hybrid DFT (HSE06) run on Sr2NI in R-3m, #166 finished: theoretical smallest direct gap = 2.84 eV
DFT (r2SCAN) run on TaGaO4 in C2/m, #12 finished: r2SCAN-BTE κl ∥ a at 300 K = 7.24 W/mK, phonon thermal conductivity along b at 300 K from r²SCAN Boltzmann transport calculations = 11.42 W/mK, lattice thermal conductivity along the c axis at 300 K (BTE, r2SCAN) = 8.10 W/mK, Λ50 at 300 K (phonon BTE, r2SCAN) = 66.7 nm, directionally averaged lattice thermal conductivity κl at 300 K for a monoisotopic composition (Peierls–Boltzmann equation, r2SCAN) = 9.03 W/mK, 4ph scattering rate Γ_4ph normalised by the total rate for heat-carrying modes at 300 K (BTE with r2SCAN force constants) = 5.8 %